At the r2SCAN on r2SCAN+rVV10 geometries level, brookite TiO₂(010) (Pbca, free-standing slab, 6 cation layers) (indexed on a 9.2 × 5.4 × 5.1 Å cell, with 5 H2O taken up on each face per 47 Å² cell) (remark: not checked against measurements; these methods wrongly put other TiO2 phases below rutile) shows an energy relative to the bulk rutile (P42/mnm) phase and free H2O at 0 K of -169.0 meV per cation and an energy of the crystal that it was cut from relative to the bulk rutile (P42/mnm) phase of -28.7 meV per cation.